Calculated properties

Q: What does RPBE ΔSCF on r2SCAN+rVV10 geometries give for a surface W atom (bonded to 10 W, and to O of the adsorbate; level with the adsorbate-free surface's top heavy atom; one of 6 alike) beside reacted RuO4 (split into Ru (on W) and 4 × O (on W)) on adsorbate-free W (110) facet (at a coverage of 0.88/nm²) (remark: its lab check passed, but had no case like this; other products may be lower)?
A: The core-level W 4f7/2 binding energy (from the Fermi level, calibrated to one measured line) is 31.26 eV and the core-level W 4f7/2 binding-energy shift (relative to the substrate's own line) is -0.13 eV.